CsNiCl3 [P63/mmc], (21-30) surface, ending in Cl over Cl, Cs and Cl, from the bulk band edges by r2SCAN+U+rVV10 => CBM depth below vacuum 3.59 eV